DFT results

Au6ZnCu2 (space group P-1) by PET-MAD-S 1.6 (machine-learned potential) (remark: doubtful: the cell and its end members may not have kept one structure) => energy of mixing from Au2Cu and Au2Zn in the C2/m structure -10.52 meV/atom